{"formula": "wurtzite AlN", "sg": "P6₃mc", "case": "sulfur–hafnium complex (SN–HfAl), most stable configuration of each charge state", "xc": "DFT (r2SCAN)", "remark": "not checked against measurements", "relaxation volume ΔV_rel of the 0 charge state [Å^3]": 21.2, "biaxial strain coefficient of the formation energy, (001) plane, tensile strain positive, charge state q = 0 [meV/%]": -434, "∂E_form/∂ε for [100] uniaxial loading with free lateral relaxation, tensile strain positive, charge 0 [meV/%]": -155}
{"formula": "ordered Hf₀.₅Zr₀.₅O₂", "sg": "Pc", "case": "tantalum–carbon complex (TaHf–CO), ordered alloy, ground-state structure in each charge state", "xc": "DFT (r2SCAN)", "remark": "not checked against measurements", "charge-state -3 relaxation volume, Fermi level pinned to the valence band edge [Å^3]": 10.5, "relaxation volume of the defect with charge -3, electron chemical potential at the CBM [Å^3]": 4.3, "biaxial strain coefficient of the formation energy ((001) plane, tensile strain positive) in charge state -3, Fermi energy at the valence-band maximum [meV/%]": -119, "rate of change of formation energy with axial tensile strain, stress applied along [100] only, charge -3, electron chemical potential at the valence band maximum [meV/%]": 11}
{"formula": "quartz (O₂Si)", "sg": "P3₂21", "case": "copper–magnesium complex (Cuᵢ–Mg(Si)), most stable configuration of each charge state", "xc": "hybrid DFT (HSE06)", "remark": "not checked against measurements", "charge-state -1 relaxation volume, Fermi level pinned to the valence band edge [Å^3]": 30.4, "relaxation volume of the defect with charge -1, electron chemical potential at the CBM [Å^3]": 13.6, "biaxial strain coefficient of the formation energy ((001) plane, tensile strain positive) in charge state -1, Fermi energy at the valence-band maximum [meV/%]": -139, "strain derivative of the defect formation energy for uniaxial stress along [100] (tensile strain positive), charge state -1, E_F at the VBM, minimum over defect orientations [meV/%]": -97, "max. dE_f/dε over orientations (uniaxial stress ∥ [100], tensile ε > 0, q = -1, E_F = E_VBM) [meV/%]": -17}
{"formula": "θ-Al2O3", "sg": "C2/m", "case": "interstitial La, in the lowest form on its migration path", "xc": "DFT (r2SCAN)", "remark": "a rival form or path lies close; not checked against measurements", "charge-state +3 relaxation volume, Fermi level pinned to the valence band edge [Å^3]": 26.6, "relaxation volume of the defect with charge +3, electron chemical potential at the CBM [Å^3]": 48.2}
{"formula": "4H-CSi", "case": "phosphorus–arsenic complex (PSi–AsSi), most stable configuration of each charge state", "xc": "DFT (r2SCAN)", "remark": "not checked against measurements", "relaxation volume ΔV_rel of the 0 charge state [Å^3]": 5.8, "biaxial strain coefficient of the formation energy, (001) plane, tensile strain positive, charge state q = 0 [meV/%]": -169, "lowest slope of formation energy vs. tensile strain among defect orientations, uniaxial stress along [100], charge 0 [meV/%]": -103, "highest slope of formation energy vs. tensile strain among defect orientations, uniaxial stress along [100], charge 0 [meV/%]": 2}
{"formula": "monoclinic HfO2", "sg": "P21/c", "case": "S on O's site next to Si on Hf's site, in its lowest form at each charge", "xc": "hybrid DFT (HSE06)", "remark": "not checked against measurements", "relaxation volume ΔV_rel of the 0 charge state [Å^3]": 8.3, "biaxial strain coefficient of the formation energy, (001) plane, tensile strain positive, charge state q = 0 [meV/%]": 12, "∂E_form/∂ε for [100] uniaxial loading with free lateral relaxation, tensile strain positive, charge 0 [meV/%]": -30}
{"formula": "zinc blende AsGa", "case": "vacancy–selenium complex (VGa–SeAs), most stable configuration of each charge state", "xc": "DD-r²SCAN", "charge-state -1 relaxation volume, Fermi level pinned to the valence band edge [Å^3]": -11.0, "relaxation volume of the defect with charge -1, electron chemical potential at the CBM [Å^3]": -29.2, "biaxial strain coefficient of the defect formation energy ((001) plane, tensile positive), lowest value over all orientations, charge state -1, Fermi energy at the valence-band edge [meV/%]": 39, "biaxial strain coefficient of the defect formation energy ((001) plane, tensile positive), highest value over all orientations, charge state -1, Fermi energy at the valence-band edge [meV/%]": 69, "strain derivative of the defect formation energy for uniaxial stress along [110] (tensile strain positive), charge state -1, E_F at the VBM, minimum over defect orientations [meV/%]": 9, "max. dE_f/dε over orientations (uniaxial stress ∥ [110], tensile ε > 0, q = -1, E_F = E_VBM) [meV/%]": 58}
{"formula": "monoclinic Ga₂O₃", "case": "chlorine–calcium complex (ClO–CaGa), most stable configuration of each charge state", "xc": "HSEsol", "remark": "not checked against measurements", "charge-state +1 relaxation volume, Fermi level pinned to the valence band edge [Å^3]": 22.3, "relaxation volume of the defect with charge +1, electron chemical potential at the CBM [Å^3]": 29.4}